Simulation summary

crystal	symmetry	case	method	remark	⁹¹Zr isotropic hyperfine coupling constant [MHz]
monoclinic ZrO2	P21/c	Al on Zr's site next to a vacancy of O, charge +2, spin 1/2, on the O site with 3 Zr at a mean 2.09 Å, about C1 symmetry, nucleus: Zr with 7 O at 2.04 to 2.30 Å, 4.35 Å from the atom with the most spin	PBEsol on HSE06 geometries	the isotropic part is numerically unsure by about 3 MHz; the isotropic part lacks core polarization	-6.23